Task: estimate the HISS result for HgNaF3 (R3c).
Answer: computed E_g (HISS) 4.36 eV and computed smallest vertical gap relative to the band gap E_g, both from HISS 0.00 eV